gas-phase reaction MnCl2 → MnCl + Cl by a collision-limit estimate on PBE0-D3(BJ) (remark: not checked against measurements) → log10 of an upper bound on the high-pressure rate constant in s⁻¹ at 200 °C -31.5, log10 of an upper bound on the high-pressure rate constant in s⁻¹ at 300 °C -23.1, log10 of an upper bound on the high-pressure rate constant in s⁻¹ at 400 °C -17.2